Calculations on LaYRu6Si4 in P6/mmm with revTPSS (remark: doubtful: it includes the strain energy of another functional's geometry) yield a mixing enthalpy with respect to P6/mmm YRu3Si2 and P6/mmm LaRu3Si2 of 6.574 meV atom⁻¹.